{"compound": "HfTeHI", "space_group": "R3m", "system": "sheared by +2.25% between the [1-100] and [0001] axes", "method": "HSE06+D3", "remark": "doubtful", "mean electron effective mass [m_e]": 0.48}
{"compound": "neon (Ne)", "space_group": "Fm-3m", "measured": "Ne (solid, Fm-3m): electron mass = 0.5 m_e (from Wannier series of methyl iodide impurity, impurity absorption spectra)", "method": "LDA", "mean electron effective mass [m_e]": 0.77}
{"compound": "alpha′-gallium(III) sulfide", "space_group": "Cc", "system": "sheared by +3.38% between the [001] and [010] axes", "method": "PBEsol", "mean electron effective mass [m_e]": 0.22}
{"compound": "CaSnO3", "space_group": "R-3", "method": "PBEsol", "mean electron effective mass [m_e]": 0.37}
{"compound": "C9H5N", "space_group": "P-1", "method": "HLE16", "remark": "doubtful", "mean electron effective mass [m_e]": 3.73}
{"compound": "Se2S", "space_group": "P1", "system": "-3.6% biaxial strain in the (001) plane, other dimensions held", "method": "LDA", "mean electron effective mass [m_e]": 0.38}
{"compound": "GaZnAgS3", "space_group": "Cm", "system": "(001)-plane biaxial strain: +2%, cell clamped out of plane", "method": "mBJ", "mean electron effective mass [m_e]": 0.28}
{"compound": "GeAs2O7", "space_group": "P63/m", "system": "cell parameters taken from SiAs2O7", "method": "PBEsol", "mean electron effective mass [m_e]": 0.45}
{"compound": "AsAuF6", "space_group": "Fm-3m", "method": "r2SCAN", "mean electron effective mass [m_e]": 0.51}
{"compound": "AlBN2", "space_group": "P-4m2", "system": "-1.5% biaxial strain parallel to (110)", "method": "GLLB-SC", "mean electron effective mass [m_e]": 0.45}
{"compound": "TiCdCs2O4", "space_group": "I-4", "method": "AM05", "mean electron effective mass [m_e]": 0.59}
{"compound": "Mg2Hg2ZnS5", "space_group": "R3m", "method": "LMBJ", "mean electron effective mass [m_e]": 0.28}
{"compound": "CaH2F4", "space_group": "Fddd", "method": "vdW-DF2", "mean electron effective mass [m_e]": 0.57}
{"compound": "LiYBaTe3", "space_group": "P21/m", "system": "cell parameters taken from BaYLiSe3", "method": "LAK", "mean electron effective mass [m_e]": 0.38}
{"compound": "GaSiSbN4", "space_group": "R3", "method": "r2SCAN", "mean electron effective mass [m_e]": 0.33}
{"compound": "Lu3NbO7", "space_group": "Cmcm", "system": "on the lattice of La3NbO7", "method": "HSE06", "remark": "doubtful", "mean electron effective mass [m_e]": 1.00}
{"compound": "PbAgKSe2", "space_group": "P2/c", "method": "PBEsol", "mean electron effective mass [m_e]": 0.51}
{"compound": "SnCl3Br", "space_group": "Pmn21", "system": "0.5 GPa", "method": "r2SCAN", "mean electron effective mass [m_e]": 0.85}
{"compound": "Sn2Ba3GeF18", "space_group": "R32", "method": "vdW-DF2", "mean electron effective mass [m_e]": 0.71}
{"compound": "Al7NP6", "space_group": "R3m", "method": "r2SCAN", "mean electron effective mass [m_e]": 0.35}
{"compound": "AlLuH6", "space_group": "R-3m", "system": "2 GPa", "method": "PBEsol", "mean electron effective mass [m_e]": 0.26}
{"compound": "TiCdK2O4", "space_group": "I-4", "system": "sheared by +3.38% between the [001] and [110] axes", "method": "mBEEF", "mean electron effective mass [m_e]": 0.73}
{"compound": "La4CaSrO8", "space_group": "Amm2", "method": "PBEsol", "mean electron effective mass [m_e]": 0.93}
{"compound": "C14H4Se12", "space_group": "P21", "method": "LDA", "mean electron effective mass [m_e]": 4.58}